Computed values

LaNaO₆SrZn₃ in P2₁2₁2₁ / DFT (r2SCAN) / net magnetic moment μ 0.0 μB per atom